First-principles data

Sb-doped m-Hf0.5Zr0.5O2 (P21/c), 12.5 cat% Sb, with 3.12% compensating O vacancies, zero external stress, random alloy modelled by one Hf14Zr14Sb4O62 SQS by HSE06 on r2SCAN+rVV10 geometries (remark: not checked against measurements) => energy referenced to the polar Pca21 structure -47.7 meV per formula unit
monoclinic P21/c phase of ZrO2 with 3.12 cat.% Sn and an uncompensated O-vacancy site fraction of 1.56%, zero external stress, random alloy modelled by one Zr31SnO63 SQS by r2SCAN+rVV10 (remark: not checked against measurements) => energy referenced to the polar Pca21 structure -22.5 meV per formula unit
(Al, Ta):ZrO2, antipolar orthorhombic Pbca, Al/(all cations) = 3.12%, Ta/(all cations) = 3.12%, zero external stress, random alloy modelled by one Zr30AlTaO64 SQS by r2SCAN (remark: not checked against measurements) => energy referenced to the polar Pca21 structure -2.4 meV per formula unit
(Nb, N)-codoped ZrO2 in the antipolar Pbca structure (12.5% cation and 6.25% anion substitution, respectively), zero external stress, random alloy modelled by one Zr28Nb4O60N4 SQS by r2SCAN (remark: not checked against measurements) => energy referenced to the polar Pca21 structure 0.0 meV per formula unit
non-polar orthorhombic (Pbcn) HfO2 with Fe on 18.8% of the cation sites and compensating vacancies on 4.69% of the O sites, stress-free, one quasi-random Hf26Fe6O61 cell by PBEsol (remark: not checked against measurements) => energy referenced to the polar Pca21 structure 35.1 meV per formula unit
HfO2 with the monoclinic P21/c structure and dual cation substitution by Lu (6.25%) and Nb (6.25%), zero external stress, random alloy modelled by one Hf28Lu2Nb2O64 SQS by PBEsol (remark: not checked against measurements) => energy referenced to the polar Pca21 structure -56.0 meV per formula unit
P42/nmc tetragonal ZrO2, Sm on 12.5% of cation sites, compensating O vacancies on 3.12% of O sites, zero external stress, random alloy modelled by one Zr28Sm4O62 SQS by HSE06 on r2SCAN+rVV10 geometries (remark: the same calculation in r2SCAN+rVV10 missed its lab check; a more distorted form of the stress-free polar phase is lower) => energy referenced to the polar Pca21 structure -44.9 meV per formula unit
monoclinic (P21/c) HfO2 with Al on 12.5% of the cation sites and compensating vacancies on 3.12% of the O sites, with the dopants filling adjacent cation planes in turn, normal to the polar phase's a axis, Hf28Al4O62 supercell, zero stress by HSE06 on r2SCAN+rVV10 geometries (remark: not checked against measurements) => energy referenced to the polar Pca21 structure -74.8 meV per formula unit
Hf0.5Zr0.5O2:Si (3.12 cat%) in the monoclinic P21/c phase, zero external stress, random alloy modelled by one Zr16Hf15SiO64 SQS by LDA (remark: not checked against measurements) => energy referenced to the polar Pca21 structure -40.8 meV per formula unit
P42/nmc tetragonal Hf0.5Zr0.5O2, Ni on 6.25% of cation sites, compensating O vacancies on 3.12% of O sites, zero external stress, random alloy modelled by one Hf15Zr15Ni2O62 SQS by HSE06 on r2SCAN+rVV10 geometries (remark: the same calculation in r2SCAN+rVV10 missed its lab check) => energy referenced to the polar Pca21 structure 6.8 meV per formula unit
P42/nmc tetragonal Hf0.5Zr0.5O2, B on 6.25% of cation sites, compensating O vacancies on 1.56% of O sites, zero external stress, random alloy modelled by one Hf15Zr15B2O63 SQS by r2SCAN+rVV10 (remark: this method missed its lab check; the tetragonal cell is distorted, and is tetragonal only on average) => energy referenced to the polar Pca21 structure -10.1 meV per formula unit
antipolar orthorhombic Hf0.5Zr0.5O2 (space group Pbca) in which lanthanum and scandium substitute for 3.12% and 3.12% of the cations, respectively, and 1.56% of the oxygen sites are left empty to compensate, zero external stress, random alloy modelled by one Hf15Zr15LaScO63 SQS by HSE06 on r2SCAN+rVV10 geometries (remark: not checked against measurements) => energy referenced to the polar Pca21 structure -9.7 meV per formula unit